First-principles data

clean β-Ga2O3(010) surface, surface Ga atom (bonded to 3 O, and to C of the adsorbate; 0.1 Å above the adsorbate-free surface's top heavy atom) beside reacted AlMe2Cl (split into CH3AlCl (on Ga and O) and CH3 (on Ga)), coverage 0.73 per nm² by PBEsol ΔSCF on r2SCAN+rVV10 geometries (remark: its lab check passed, but had no case like this; the surface is metastable, as it has a lower form; other products may be lower) => core-level Ga 2p3/2 binding-energy shift (relative to the substrate's own line) -0.19 eV
a-InGaZnO4 with OH coverage of 6.9 nm⁻², surface Ga atom (bonded to 4 O, and to O of the adsorbate; 1.1 Å below the adsorbate-free surface's top heavy atom) beside the adsorbed product of the step O-TiCl3* + H2O → O-TiCl2(OH)* + HCl (earlier: TiCl4 binds at O-H and loses Cl as HCl), coverage 0.86 per nm² by r2SCAN ΔSCF on r2SCAN+rVV10 geometries (remark: its lab check passed, but had no case like this; one small patch, and a learned potential made the glass; the surface is metastable, as it has a lower form; the product may have lower forms) => core-level Ga 2p3/2 binding-energy shift (relative to the substrate's own line) 0.40 eV, initial-state part of the Ga 2p3/2 shift (relative to the substrate's own line) -0.06 eV, final-state (screening) part of the Ga 2p3/2 shift (relative to the substrate's own line) 0.46 eV